Simulation summary

MgI2 (R-3m)
functional: optB86b-vdW
computed band gap Eg: 3.55 eV

(0 1 0)-oriented orthorhombic PdNiTe surface (Pnma), 9.4 Å film
functional: LDA
computed band gap Eg: 0.00 eV